Calculated properties

## CaLa5Sn3 in P63/mcm
r2SCAN results
computed band-gap energy: 0.00 eV

## KBaUBr6 in P-31c
HSE06 results
computed band-gap energy: 3.20 eV